| Crystal | Symmetry | System | Theory | Remark | Result |
|---|---|---|---|---|---|
| rock-salt zirconium carbide | Fm-3m | Cd replacing Zr, 25% Cd | LAK | - | DOS near EF (about ±0.4 eV) 0.309 states/eV per atom |
| Se2PtS6 | C2/m | - | HSE06+D3 | - | calculated energy gap 1.14 eV |
| (110)-oriented BaPdS2 surface | Cmcm | 5.7 Å film | SevenNet-0+D3(BJ) (machine-learned potential) | - | surface energy γ 0.51 J/m2 |
| CoNiCu4 | R-3m | - | GGA-PBEsol | - | magnetic moment per atom 0.25 μB per atom |
| IrSF | P3m1 | sheet, 1 layer | DFT-LDA | doubtful | CBM depth below vacuum 3.92 eV |
| Mg4Ga2N | I41/amd | - | HSE | doubtful: it includes the strain energy of another functional's geometry | E_f -0.37 eV per atom |
| RuSn2 | I4/mcm | As substituting for Sn, 1 in 16 | HSE | - | DOS near EF (about ±0.4 eV) 0.428 states/eV per atom |
| CrAsTe | Pca21 | - | HSE | - | magnetic moment per atom 1.00 μB per atom |